First-principles data

- HfZrO4 in Pc, Sr on Hf's site next to W on Hf's site, an ordered alloy, in its lowest form at each charge: HSE06 (remark: the supercell may bias an open shell's anisotropy; it may have changed its form; not checked against measurements) change in defect formation energy at +2% biaxial strain in the (001) plane for charge state -1, with the Fermi level at the VBM -365 meV
- β-Si3N4 in P63/m, B on Si's site next to Mg on Si's site, in its lowest form at each charge: HSE06 (remark: the pair may not be bound; it may have changed its form; not checked against measurements) change in defect formation energy at +2% biaxial strain in the (001) plane for charge state -3, with the Fermi level at the VBM -242 meV
- Si2N2O in Cmc21, B on Si's site next to P on Si's site, in its lowest form at each charge: HSE06 (remark: the supercell may bias an open shell's anisotropy; a charge isn't stable at this strain; not checked against measurements) change in defect formation energy at +2% biaxial strain in the (001) plane for charge state +1, with the Fermi level at the VBM 555 meV